Calculated properties

crystal; system; theory; remark; lower limit of log₁₀[r_uptake(Cl-terminated Si)/r_uptake(SiO2)] at 400 °C; lower limit of log₁₀[r_uptake(Cl-terminated Si)/r_uptake(SiO2)] at 500 °C; lower limit of log₁₀[r_uptake(Cl-terminated Si)/r_uptake(SiO2)] at 600 °C; upper bound on log10 of the ratio of the uptake rate on Cl-terminated Si to that on SiO2 at 400 °C; upper bound on log10 of the ratio of the uptake rate on Cl-terminated Si to that on SiO2 at 500 °C; upper bound on log10 of the ratio of the uptake rate on Cl-terminated Si to that on SiO2 at 600 °C
(100)-oriented Si substrate (2×1, every dimer atom bonded to one Cl) relative to an amorphous SiO2 substrate (4.1 OH/nm²); initial uptake of AsH3 with no inhibitor, precursor partial pressure 10 Pa; transition-state theory on r²SCAN+rVV10 (no better than guessing on published processes); "this method missed its lab check on sticking probabilities; first steps on ideal surfaces, not a film's selectivity; one patch of a glass that a learned potential made; the limits are for a further step that takes 1 s or no time; the slab has a lower form; this approach missed its lab check on selectivity"; 5.7; 4.9; 4.2; 9.6; 8.3; 7.3